HSE06+D3(BJ) gives ZrPt2S2Se4 in P3m1 a formation energy of -0.88 eV/atom.
RPA@r²SCAN predicts that hexagonal BCK in P63/mmc, no. 194 has a formation energy of 0.15 eV/atom.
TASK predicts that GaAl3P2As2 in Pmm2 (at 6 GPa) has a calculated energy band gap of 2.21 eV.
DFT (PBEsol) predicts that SnHg4S2Te3 in Cm has a formation energy of -0.13 eV/atom.
r²SCAN+D3(BJ) gives Zr2SnPtSe4Te4 in Cm a formation energy of -0.78 eV/atom.
PBE0 gives tetragonal CsLi2RbTe2 in P4mm, no. 99 a calculated energy band gap of 3.63 eV.
MS2 predicts that ZnTiGa2 in P4/mmm (on the lattice of MgTiGa2) has an electronic density of states near the Fermi level (within about 0.2 eV) of 0.323 states/eV per atom and a Fermi velocity averaged over the Fermi surface of 6.466 10⁵ m/s.
r2SCAN meta-GGA gives orthorhombic ordered Ge0.5Si0.5O2 in Cmmm, no. 65 (+1.6% equibiaxial strain in (010), other strain components zero) a nearest-neighbor distance averaged over all atoms of 1.827 Å, a shortest Si nearest-neighbour distance of 1.810 Å and a maximum first-shell Si–neighbour separation r_max of 1.827 Å.
r2SCAN meta-GGA predicts that cubic MoTaW2 in Fm-3m, no. 225 (remark: doubtful) has an electronic density of states near the Fermi level (within about 0.2 eV) of 0.365 states/eV per atom.
DFT (PBEsol) predicts that hexagonal PtSiTi in P-62m, no. 189 (remark: without LO-TO splitting) has an ω_max(Γ) of 410 1/cm.
r2SCAN meta-GGA predicts that rhombohedral AsB4N2P in R3m, no. 160 (+2.4% [11-20] uniaxial strain) has a calculated energy band gap of 0.20 eV.
r2SCAN meta-GGA predicts that tetragonal NiTi2 in I4/mmm, no. 139 has an electronic density of states near the Fermi level (within about 0.2 eV) of 0.703 states/eV per atom, a Fermi velocity averaged over the Fermi surface of 3.726 10⁵ m/s, an unscreened plasma energy averaged over polarisation directions of 4.509 eV, a Drude plasma frequency for light polarized in the basal plane of 4.747 eV, an intraband plasma frequency ω_p (E ∥ c) of 3.991 eV and a mean ρ_0 × λ over crystal directions of 10.17 10⁻¹⁶ Ω m².
MS0 predicts that tetragonal CoNb4PdTi6 in I4/mmm, no. 139 ((110) biaxial strain, ε = +1%) has an electronic density of states near the Fermi level (within about 0.4 eV) of 1.268 states/eV per atom, an energy difference ΔE with respect to the unstrained lattice of 0.375 meV/atom and an average in-plane normal stress (+ tensile, − compressive) of 0.805 GPa.
PET-OMat-S (machine-learned potential) predicts that tetragonal BaFeP2Rh in I-4m2, no. 119 has a K_0 of 78 GPa.
MACE-MPA-0 (machine-learned potential) predicts that rhombohedral CdPb6STe6 in R3m, no. 160 (+1.5% equibiaxial strain in (0001), other strain components zero) has a lowest optical phonon frequency at Γ (imaginary shown as negative) of -27.56 1/cm.
HSE06 hybrid DFT gives monoclinic CNbV in P21/m, no. 11 a cell volume per atom of 12.3 Å3/atom.